Formula; Symmetry; Case; Theory; Remark; Result; experimental value
SrAlGaSe4; #40; -; r2SCAN meta-GGA; -; "lowest optical phonon frequency at Γ (imaginary shown as negative) 46.12 cm-1; mean high-frequency relative permittivity 5.261; mean long-wavelength refractive index 2.294"; -
Ti4SiC2S; #187; -; DFT (PBEsol); -; "lowest optical phonon frequency at Γ (imaginary shown as negative) 139.1 cm-1; phonon-limited in-plane resistivity ρab at 300 K 21.52 μΩ·cm; phonon-limited resistivity along the c axis at 300 K 21.50 μΩ·cm; λep 0.256; average distance an electron travels between collisions at 300 K 9.371 nm"; -
ordered Si0.1Ge0.9; #8; -; DFT (PBEsol); -; lowest optical phonon frequency at Γ (imaginary shown as negative) 68.73 cm-1; -
orthorhombic Ag3Sn; -; -; PET-OMAD-S (machine-learned potential); -; lowest optical phonon frequency at Γ (imaginary shown as negative) 17.92 cm-1; -
NbVW; #164; +3.6% shear deformation between [0001] and [1-100]; DFT (PBEsol); -; lowest optical phonon frequency at Γ (imaginary shown as negative) 131.7 cm-1; -
LiScAuTl; #216; -; DFT (PBEsol); -; "lowest optical phonon frequency at Γ (imaginary shown as negative) 115.3 cm-1; directionally averaged lattice thermal conductivity κL at 300 K 4.085 W/(m K); κl,avg (300 K, no isotope scattering) 4.104 W/(m K)"; -
Ti2GaO; #160; -; HSE06 hybrid DFT; -; lowest optical phonon frequency at Γ (imaginary shown as negative) 122.4 cm-1; -
delafossite CuGaO2; #166; uniaxial strain ∥ [0001]: +0.8%; DFT (PBEsol); -; "lowest optical phonon frequency at Γ (imaginary shown as negative) 130.5 cm-1; mean high-frequency relative permittivity 5.967; mean long-wavelength refractive index 2.443; birefringence (ne − no) -0.286"; -
BaCaOS; #186; -; PBEsol+D3(BJ); -; lowest optical phonon frequency at Γ (imaginary shown as negative) 50.78 cm-1; -
KLa2NbO6; C2/m; -1% biaxial strain in the (001) plane; r2SCAN meta-GGA; -; lowest optical phonon frequency at Γ (imaginary shown as negative) 97.18 cm-1; -
BaAgSi2P3; #11; -; DFT (PBEsol); -; "lowest optical phonon frequency at Γ (imaginary shown as negative) 42.81 cm-1; mean high-frequency relative permittivity 11.24; mean long-wavelength refractive index 3.353"; -
Mg3Mn2HgS6; #156; -; HSE06 hybrid DFT; not the ground state; lowest optical phonon frequency at Γ (imaginary shown as negative) 28.22 cm-1; -
Ba2YAgO4; #123; -; vdW-DF3-opt1; -; lowest optical phonon frequency at Γ (imaginary shown as negative) 11.28 cm-1; -
ordered Mg0.6Zn0.4O; #12; (010) in-plane biaxial strain of -0.75%; r2SCAN meta-GGA; -; lowest optical phonon frequency at Γ (imaginary shown as negative) 141.8 cm-1; -
ordered Mo0.25W0.75O3; #6; (001) in-plane biaxial strain of -0.8%; DFT (PBEsol); -; lowest optical phonon frequency at Γ (imaginary shown as negative) -58.51 cm-1; -
RbIO3; R3m; -; r2SCAN meta-GGA; -; lowest optical phonon frequency at Γ (imaginary shown as negative) 77.82 cm-1; -
P4SeTe5; C2/m; -; PET-OMat-S (machine-learned potential); -; lowest optical phonon frequency at Γ (imaginary shown as negative) -128.7 cm-1; -
TaCoCu4; #216; fixed TaIrCu4 cell; DFT (PBEsol); -; lowest optical phonon frequency at Γ (imaginary shown as negative) 75.50 cm-1; -
Ga2AlP2As; #164; -; HSE06 hybrid DFT; -; lowest optical phonon frequency at Γ (imaginary shown as negative) 62.47 cm-1; -
Na2Se; Fdd2; -; r2SCAN meta-GGA; -; "lowest optical phonon frequency at Γ (imaginary shown as negative) 22.38 cm-1; mean high-frequency relative permittivity 3.826; mean long-wavelength refractive index 1.956"; -
Ga2O3; #206; -; DFT (PBEsol); -; "lowest optical phonon frequency at Γ (imaginary shown as negative) 139.3 cm-1; mean high-frequency relative permittivity 4.325; mean long-wavelength refractive index 2.080; birefringence (ne − no) 0.000"; "Ga2O3 (C2/m): refractive index 1.92 (at 589 nm); Ga2O3 (β, C2/m): electronic permittivity 3.57"
KIrSe2; #164; -; HSE06 hybrid DFT; -; lowest optical phonon frequency at Γ (imaginary shown as negative) 95.83 cm-1; -
HgCd4SSe4; R3m; -; PET-OMAD-S (machine-learned potential); -; lowest optical phonon frequency at Γ (imaginary shown as negative) 19.49 cm-1; -
YCrF6; R-3; -4.5% biaxial strain in the (0001) plane, other dimensions held; PBE0; -; lowest optical phonon frequency at Γ (imaginary shown as negative) 82.23 cm-1; -